Computed values

1. thermal Mo ALD on Mo(111) with molybdocene dihydride pulsed first and O₂ second, doses: 10 Pa for 2 s then 100 Pa for 10 s, with 5 s purges: a mean-field microkinetic model on rev-vdW-DF2 (worse than guessing on published processes) (remark: this model missed its lab check; the growth of metal is probably false, as such processes give oxides; the precursor already loosens a ligand as it lands; the model has no sink for the precursor's carbon, so any that stays limits growth; saturation is unsure, as dense layers rebuild the surface; no growth of Mo, with solid MoO2 favoured; that may be false, as this functional puts deposition too far uphill) net Mo growth per cycle at 100 °C 0.00 atoms/nm², net Mo growth per cycle at 200 °C 0.00 atoms/nm²
2. thermal MoSi₂ ALD on Si-terminated hexagonal MoSi₂(10-11) using a Mo(C₆H₆)₂/SiH₃Cl pulse sequence, doses: 10 Pa for 2 s then 100 Pa for 10 s, with 5 s purges: a mean-field microkinetic model on rev-vdW-DF2 (worse than guessing on published processes) (remark: this model missed its lab check; the model has no sink for the precursor's carbon, so any that stays limits growth; some by-products' volatility is assumed; no growth of MoSi2, with solid SiC favoured; that may be false, as this functional puts deposition too far uphill; the lack of growth may be false, as a ligand can't leave in the model) net Mo growth per cycle at 200 °C 0.00 atoms/nm², net Si growth per cycle at 200 °C 0.00 atoms/nm²